Calculated properties

ωB97M-V//r²SCAN+rVV10 predicts that the reaction Ge-H* + HfCl4 → Ge-HfCl3* + HCl (ligand exchange on a hydrogen-ended surface) on Ge(100)-(2×1), with one H on each dimer atom (1.28 nm² cell) (remark: not checked against measurements) has a surface reaction barrier from the adsorbed reactant, E_act of 1.71 eV, a transition state energy with respect to the isolated reactants of 1.04 eV, a reverse barrier from the adsorbed products of 0.32 eV and an overall reaction barrier, maximum energy rise from any state to a subsequent state, including product desorption of 1.79 eV.
rev-vdW-DF2//r²SCAN+rVV10 gives the reaction EtOH → C2H5O* + H* (by C-H scission; EtOH = ethanol) on clean (0001) facet of Ru (in-plane cell area 1.01 nm²) (remark: r2SCAN+rVV10 missed its lab check on barriers) an ETS − EIS, with the adsorbed state as initial state (IS) of 0.59 eV and a TS energy relative to separated reactants of -0.23 eV.
HSE06-D3(BJ)//r²SCAN+rVV10 with a ωB97M-V cluster correction predicts that the etch step (*Si)3Si(OH) + H2O(g) + H2O(g) → (*Si)2Si(OH)2 + *SiH + H2O(g) (H2O breaking the Si-Si back bond, with a second H2O as the proton's relay) on Si(111) with a single hydrogen atom chemisorbed on each first-layer silicon atom (A_cell = 1.15 nm²) (remark: r2SCAN+rVV10 missed its lab check on barriers) has an E(TS) − E(adsorbed reactants) of 2.66 eV, a barrier height relative to the separated reactants of 1.86 eV and a reverse barrier from the adsorbed products of 2.21 eV.
RPBE//r²SCAN+rVV10 gives the etch step F2(g) → F (on a further Ge) + F (on its neighbour Ge and a further Ge), with the surface's Ge-Ge parted (the first reaction of F2 near the Si-Ge back bond of (*Ge)(*Si)SiF2; once the site has reacted with 1 F2) on Si0.5Ge0.5(100) 2×1 with a single F bonded to each dimer atom (starting site geometry: one Si bound to F (1.59 Å), F (1.59 Å), Si (2.34 Å) and Ge (2.38 Å), cell area: 1.22 nm²) (remark: r2SCAN+rVV10 missed its lab check on barriers; another bond may react more easily; one random arrangement of the alloy; the saddle may be that of another motion) a forward activation barrier starting from the adsorbed reactant of 0.09 eV, a TS energy relative to separated reactants of 0.28 eV, a transition-state energy relative to the final state, ETS − EFS of 4.14 eV and a largest cumulative energy rise between any state and a later one on the reaction pathway of 0.28 eV.
HSE06-D3(BJ)//r²SCAN+rVV10 predicts that the reaction O-H* + Mo(NMe2)4 → O-Mo(NMe2)3* + HNMe2 (Mo(NMe2)4 = tetrakis(dimethylamido)molybdenum) on methylated amorphous SiO2 with 2.8 Si-CH3/nm² and 1.4 OH/nm² (model of SiOCH) (in-plane cell area 1.45 nm²) (remark: r2SCAN+rVV10 missed its lab check on barriers; one patch of a glass that a learned potential made; the slab may have a lower form) has an ETS − EIS, with the adsorbed state as initial state (IS) of 0.14 eV and a TS energy relative to separated reactants of -0.89 eV.
ωB97M-V//r²SCAN+rVV10 gives the reaction CH3O3S* + H2 → MeSO3H + H* at a full inhibitor layer of methanesulfonic acid (bound by MeSO3H + OH* → CH3SO3* + H2O; 3.6 per nm²) on amorphous Al2O3 surface bearing 7.2 OH groups per nm² (in-plane cell area 1.11 nm²) (remark: r2SCAN+rVV10 missed its lab check on layers' densities and losses; a lower path may exist; one patch of a glass that a learned potential made; the reference surface relaxed to a lower form; the slab has a lower form) an ETS − EIS, with the adsorbed state as initial state (IS) of 2.21 eV and a TS energy relative to separated reactants of 2.13 eV.
rev-vdW-DF2//r²SCAN+rVV10 gives the reaction RuCpEt(CO)2 → C9H9O2Ru* + H* (by C-H scission; RuCpEt(CO)2 = dicarbonyl(cyclopentadienyl)(ethyl)ruthenium) on clean (111) facet of Pt (in-plane cell area 1.07 nm²) (remark: r2SCAN+rVV10 missed its lab check on barriers; its electronic state is in doubt) an ETS − EIS, with the adsorbed state as initial state (IS) of 0.66 eV and a TS energy relative to separated reactants of -1.48 eV.
r²SCAN+rVV10 gives the reaction N-[C2H6ClSi]* + MoCl5 → N-MoCl4* + [C2H6ClSi]Cl at a full inhibitor layer of dichlorodimethylsilane (bound by SiMe2Cl2 + H* → SiC2H6Cl* + HCl; 2.6 per nm²) on a-Si3N4 surface bearing 4.3 NH2 groups and 4.3 NH groups per nm² (in-plane cell area 1.16 nm²) (remark: not checked against measurements; from a constrained structure, not a true saddle; its edge-sharing tetrahedra may be unusually reactive; its electronic state is in doubt; one patch of a glass that a learned potential made; the slab has a lower form) an ETS − EIS, with the adsorbed state as initial state (IS) of 3.63 eV.
HSE06-D3(BJ)//r²SCAN+rVV10 predicts that the reaction O-H* + SiCl4 → O-SiCl3* + HCl (first ligand exchange) on amorphous InGaZnO4 with 6.9 OH per nm² (1.16 nm² cell) (remark: r2SCAN+rVV10 missed its lab check on barriers; a higher saddle may lie on the way; one patch of a glass that a learned potential made) has an E(TS) − E(adsorbed reactants) of 0.48 eV, an ETS relative to the separated reactants of -0.74 eV, a reverse barrier from the adsorbed products of 0.63 eV and an effective barrier with desorption included (largest climb from any state to a later one along the reaction path) of 0.48 eV.
r²SCAN+rVV10 predicts that the reaction Hf-O + H2 → Hf-H + H-O of one molecule with one Hf-O bond in a-HfO2 (attack on Hf bonded to 8 O, cleaving one typical 2.2 Å bond to O that links 3 Hf, at 103° and 144° to that bond) (remark: barely checked against measurements; a learned potential made the glass; other bonds change too; probably about 0.2 eV too low, to judge by coupled cluster on molecules; the search is unsure in glasses with a metal; includes the molecule's move from another atom, where it may react more easily; the attacked bond doesn't fully break; a higher saddle may lie on the way) has a barrier to reaction from the molecule's energetically most favourable state beside the bond of 2.27 eV.
RPBE//r²SCAN+rVV10 predicts that the reaction InCp → C5H4In* + H* (by C-H scission, on the surface's metal atoms; InCp = (cyclopentadienyl)indium) on clean (100) surface of TiN (in-plane cell area 1.16 nm²) (remark: r2SCAN+rVV10 missed its lab check on barriers; its electronic state is in doubt) has an ETS − EIS, with the adsorbed state as initial state (IS) of 1.69 eV and a TS energy relative to separated reactants of 1.99 eV.
rev-vdW-DF2//r²SCAN+rVV10 gives the reaction HBpin → C6H12BO2* + H* (by C-H scission; HBpin = pinacolborane) on clean (110) facet of W (in-plane cell area 1.13 nm²) (remark: r2SCAN+rVV10 missed its lab check on barriers) an ETS − EIS, with the adsorbed state as initial state (IS) of 0.59 eV and a TS energy relative to separated reactants of -1.26 eV.
r²SCAN+rVV10 gives the reaction SiHCl3(g) → SiHCl2* + Cl* (dissociative adsorption) at the two atoms of one dimer (bare Si and bare Si) on hydrogen-covered Si0.25Ge0.75 (001) surface with 2×1 periodicity, apart from the reaction site, with in-plane lattice constrained to silicon (ε = −3.0%) (in-plane supercell area 2.36 nm²) (remark: this method missed its lab check on barriers; a barrierless path may exist; one random arrangement of the alloy) a surface reaction barrier from the adsorbed reactant, E_act of 0.23 eV, a transition state energy with respect to the isolated reactants of -0.17 eV, a reverse barrier height Eb,rev of 2.25 eV and a max(Ej − Ei) over all states i and later states j of the reaction path of 0.23 eV.
r²SCAN+rVV10 predicts that the etch step *TiF2 + HF(g) → *TiF2-F + H (on 1 O) (HF splitting its H-F bond; once the site has reacted with 2 HF) on clean tetragonal SrTiO3(001) with TiO2 as the outermost layer (1.21 nm² slab cell) (remark: not checked against measurements; a barrierless path may exist; a lower path may exist; the reference surface relaxed to a lower form) has an Ea from an intermediate of 0.36 eV and a TS energy relative to separated reactants of -0.39 eV.
ωB97M-V//r²SCAN+rVV10 gives the reaction PH2* → PH* + H* (decomposition of an adsorbed fragment; the group's H moves to a surface Si atom that is two bonds from its site) at two neighbouring top atoms (Si-PH2 and bare Si) on 4H-SiC(0001), otherwise H-terminated (in-plane supercell area 0.98 nm²) (remark: r2SCAN+rVV10 missed its lab check on barriers) an E_act of 0.52 eV and a reverse barrier height Eb,rev of 0.95 eV.
r²SCAN+rVV10 gives the reaction AlCl3 → AlCl2* + Cl* (dissociative adsorption) on bare Mo(110) (1.12 nm² cell) (remark: this method missed its lab check on barriers; no saddle was found; the barrier from the intact adsorbed state is unknown) an activation energy from the start of the reaction path of 0.00 eV.